Computed values

Mg2SnSiO6 (space group R3)
functional: DFT (PBE)
remark: doubtful
harmonic mean of the directional hole effective masses: 2.153 m₀